Calculations on a free-standing (-111) film of 5 cation layers cut from monoclinic (P21/c) Hf0.5Zr0.5O2 (Hf and Zr in alternate planes, with 3 H2O taken up on each face per 44 Å² cell) with r2SCAN on r2SCAN+rVV10 geometries (remark: not checked against measurements) yield a relative energy ΔE taking the bulk m-phase (P21/c) and isolated H2O at 0 K as zero of -38.8 meV per cation.
With r2SCAN+rVV10, we obtain for a free-standing (010) film of 6 cation layers cut from antipolar orthorhombic (Pbca) ZrO2 (indexed on a 10.1 × 5.3 × 5.1 Å cell, with 2 H2O taken up on each face per 51 Å² cell) (remark: not checked against measurements) a relative energy ΔE taking the bulk m-phase (P21/c) and isolated H2O at 0 K as zero of 166.0 meV per cation and an energy of the parent bulk crystal relative to the bulk monoclinic (P21/c) phase of 21.0 meV per cation.
Calculations on a slab model of the tetragonal HfO2 (110) surface (P42/nmc, free-standing, 6 cation layers) (Miller indices referred to a 3.6 × 3.6 × 5.2 Å cell, 1 H2O adsorbed per 26 Å² surface cell on each side) with LDA on r2SCAN+rVV10 geometries (remark: not checked against measurements; it may have no barrier to the lower form; only metastable) yield a relative energy ΔE taking the bulk m-phase (P21/c) and isolated H2O at 0 K as zero of 306.6 meV per cation.